DFT results

tetragonal ZnMn2F6 (space group P42/mnm), (110) face; DFT-r2SCAN; H2O adsorption energy (r2SCAN) -1.08 eV
tetragonal V2Ru3In (space group P4/mmm), (001) face; DFT-r2SCAN; H2O adsorption energy (r2SCAN) -0.31 eV; NH3 adsorption energy (r2SCAN) -0.40 eV; ΔE_ad(H2O) − ΔE_ad(NH3) from DFT with r²SCAN 0.085 eV
Mn3Co4Ga (space group I4/mmm), (001) surface; DFT-r2SCAN; H2O adsorption energy (r2SCAN) -0.57 eV; NH3 adsorption energy (r2SCAN) -0.88 eV; ΔE_ad(H2O) − ΔE_ad(NH3) from DFT with r²SCAN 0.315 eV
NiPdAs (space group P-62m), (11-21) surface; DFT-r2SCAN; H2O adsorption energy (r2SCAN) -0.44 eV; NH3 adsorption energy (r2SCAN) -0.87 eV; ΔE_ad(H2O) − ΔE_ad(NH3) from DFT with r²SCAN 0.43 eV